Task: estimate the HISS result for an O vacancy near the interface of Si4O5N2 on Si(001) (0.3 Å into the amorphous Si4O5N2 from interface 1, total charge 0, reaction: Si-Si + NH3 → Si-NH2 + H-Si) (remark: one path at one site in one model; an end point may not be fully relaxed; more than one step, with one saddle converged; not checked against measurements).
Answer: energy of the transition state relative to the neutral site alone and NH3 in the gas 2.18 eV

Task: estimate the r2SCAN+rVV10 result for intact Ge–Ge bond close to the GeO₂/Ge(001) interface (1.1 Å into the Ge from interface 1, total charge 0, reaction: among the atoms of Ge-Ge + NH3, a step that breaks Ge-Ge, Ge-Ge, Ge-N and N-H and forms Ge-H, Ge-N and Ge-H) (remark: one path at one site in one model; a more direct path may be much lower; not checked against measurements).
Answer: energy of the transition state relative to the neutral site alone and NH3 in the gas 2.64 eV

Task: estimate the HISS result for an O vacancy near the interface of amorphous SiO2 on amorphous InGaZnO4 (model 2) (1.8 Å into the amorphous SiO2 from interface 1, total charge 0, reaction: Si-Si + NH3 → Si-NH2 + H-Si) (remark: one path at one site in one model; may include a change elsewhere in the stack; more than one step, with one saddle converged; not checked against measurements).
Answer: energy of the transition state relative to the neutral site alone and NH3 in the gas 0.61 eV

Task: estimate the RPBE result for regular In-O bonding site near the all-amorphous interface of Al₂O₃ on InGaZnO₄ (2.0 Å into the amorphous InGaZnO4 from interface 1, total charge 0, reaction: In-O + NH3 → In-NH2 + H-O) (remark: one path at one site in one model; the bonds that change differ from those named; an end point may not be fully relaxed; more than one step, with one saddle converged; not checked against measurements).
Answer: energy of the transition state relative to the neutral site alone and NH3 in the gas 2.09 eV